1. HCN* → CN* + H* on Ru(10-15): rev-vdW-DF2 carbon-hydrogen distance in the activated complex (bond being broken) 1.50 Å, abs(ν_imag) at the TS, rigid slab 741 cm-1, Q_ads^TS (Bader, net) -0.94 e, ZPVE correction to the forward barrier height -0.15 eV